Task: estimate the DFT (PBEsol) result for an ultrathin sheet of gallium sulfide GaS.
Answer: min. optical phonon freq. at Γ (imag. as negative) 72.44 cm^-1

Task: estimate the revPBE+D3(BJ) result for Li3Pb intermetallic (Fm-3m).
Answer: min. optical phonon freq. at Γ (imag. as negative) 234.4 cm^-1

Task: estimate the DFT (PBEsol) result for 2H-Ge (+1% uniaxial strain along [11-20]).
Answer: min. optical phonon freq. at Γ (imag. as negative) 46.34 cm^-1

Q: What does DFT (r2SCAN) give for the indium gallium phosphide In2GaP3 (Imm2) (-1.6% uniaxial strain along [001])?
A: The min. optical phonon freq. at Γ (imag. as negative) is 71.51 cm^-1.